Calculated properties

We ran ωB97X-D3(BJ) on the transition state of the gas-phase abstraction CoCl2 + CH3 → CoCl + CH3Cl (triplet path) and found that its Co-Cl distance (breaking bond) is 2.22 Å, its Co-Cl Mayer bond order (breaking bond) is 0.66, its C-Cl distance (forming bond) is 2.07 Å and its C-Cl Mayer bond order (forming bond) is 0.55. When the reactant complex of the gas-phase insertion Co(tmeda)Cl2 + SiCl2 → Co(SiCl3)(tmeda)Cl (quartet; tmeda: tetramethylethylenediamine) is calculated with ωB97X-D3(BJ), the Co-Cl distance (bond that the reaction breaks) is 2.55 Å, the Co-Cl Mayer bond order (bond that the reaction breaks) is 0.32, the Co-Si distance (bond that the reaction forms) is 3.08 Å, the Co-Si Mayer bond order (bond that the reaction forms) is 0.04, the Si-Cl distance (bond that the reaction forms) is 2.21 Å and the Si-Cl Mayer bond order (bond that the reaction forms) is 0.88. When the reactant complex of the gas-phase ligand exchange Co(tmeda)Cl2 + AlH3 → CoH(tmeda)Cl + AlH2Cl (quartet; tmeda: tetramethylethylenediamine) is calculated with ωB97X-D3(BJ), the Co-Cl distance (bond that the reaction breaks) is 2.29 Å, the Co-Cl Mayer bond order (bond that the reaction breaks) is 0.65, the Al-H distance (bond that the reaction breaks) is 1.62 Å, the Al-H Mayer bond order (bond that the reaction breaks) is 0.84, the Co-H distance (bond that the reaction forms) is 3.63 Å and the Co-H Mayer bond order (bond that the reaction forms) is 0.00. When gaseous CoCl2(py)⁺ (quintet, cation of: dichloro(pyridine)cobalt) is calculated with ωB97X-D3(BJ), the Co-Cl distance (center to ligand) is 2.050 Å, the Co-N distance is 1.967 Å, the Cl-Co-Cl angle is 124 degrees and the Cl-Co-N angle is 118 degrees. When the insertion reaction CoCl2 + SiH2 → Co(SiH2Cl)Cl in the gas phase is calculated with ωB97X-D3(BJ) (remark: the bond is only partly broken in the product), the Co-Cl distance (broken bond, in the product) is 2.43 Å, the Co-Cl Mayer bond order (broken bond, in the product) is 0.43, the Co-Si distance (new bond in the product) is 2.33 Å, the Co-Si Mayer bond order (new bond in the product) is 0.86, the Si-Cl distance (new bond in the product) is 2.20 Å and the Si-Cl Mayer bond order (new bond in the product) is 0.78. When gaseous CoCl2(NH2) (name: amidodichlorocobalt) is calculated with ωB97X-D3(BJ), the Co-Cl distance (center to ligand) is 2.112 Å, the Co-N distance is 1.814 Å, the Cl-Co-Cl angle is 126 degrees and the Cl-Co-N angle is 117 degrees. We ran ωB97X-D3(BJ) on the product complex of the gas-phase protolysis Co(tmeda)Cl2 + HI → Co(tmeda)ClI + HCl (quartet; tmeda: tetramethylethylenediamine) and found that its Co-Cl distance (bond that the reaction breaks) is 4.64 Å, its Co-Cl Mayer bond order (bond that the reaction breaks) is 0.00, its H-I distance (bond that the reaction breaks) is 2.48 Å, its H-I Mayer bond order (bond that the reaction breaks) is 0.14, its Co-I distance (bond that the reaction forms) is 2.55 Å and its Co-I Mayer bond order (bond that the reaction forms) is 0.83. We ran ωB97X-D3(BJ) on gaseous CoCl2 (name: cobalt dichloride) and found that its Co-Cl distance (center to ligand) is 2.091 Å and its Cl-Co-Cl angle is 180 degrees. When gaseous CoCl2(AsH3) is calculated with PBE0-D3(BJ), the Co-Cl distance (centre to ligand) is 2.131 Å, the Co-As distance (centre to ligand) is 2.511 Å, the intrinsic atomic orbital charge on the central Co is 1.13 e and the Bader charge on the central Co is 1.08 e. When the transition state of the gas-phase silylation Co(tmeda)Cl2 + SiH4 → Co(tmeda)(SiH3)Cl + HCl (quartet path; tmeda: tetramethylethylenediamine) is calculated with ωB97X-D3(BJ), the Co-Cl distance (breaking bond) is 2.75 Å, the Co-Cl Mayer bond order (breaking bond) is 0.32, the H-Si distance (breaking bond) is 1.86 Å, the H-Si Mayer bond order (breaking bond) is 0.30, the Co-Si distance (forming bond) is 2.52 Å and the Co-Si Mayer bond order (forming bond) is 0.62. We ran ωB97X-D3(BJ) on the transition state of the gas-phase abstraction Co(tmeda)Cl2 + H → Co(tmeda)Cl + HCl (triplet path; tmeda: tetramethylethylenediamine) and found that its Co-Cl distance (breaking bond) is 2.66 Å, its Co-Cl Mayer bond order (breaking bond) is 0.29, its H-Cl distance (forming bond) is 1.37 Å and its H-Cl Mayer bond order (forming bond) is 0.72.